| Crystal | Case | Theory | Remark | Mean Born effective charge of Y along a [e] | Mean Born effective charge of Y along b [e] | Mean Born effective charge of Y along c [e] | Mean Born effective charge of Ba along a [e] | Mean Born effective charge of Ba along b [e] | Mean Born effective charge of Ba along c [e] |
|---|---|---|---|---|---|---|---|---|---|
| perovskite BaTiO3 with 2 Y for Ba and 2 Al for Ti in 8 formula units | one quasi-random cell, stress-free, space group Cm, pseudocubic axes a ≤ b ≤ c | PBEsol on r2SCAN+rVV10 geometries | not checked against measurements | 3.98 | 3.98 | 3.93 | 2.82 | 2.82 | 2.84 |